DFT results

Calculations on a sheet of WZrS4 (-1% uniaxial strain in its plane, at right angles to a shortest lattice vector) with DFT (PBE) yield a theoretical band gap of 0.00 eV.
Experimentally, CaS (Fm-3m) has a band gap of 4.41 eV. Calculations on CaS (P63/mmc) with DFT (PBE) yield a theoretical band gap of 2.76 eV.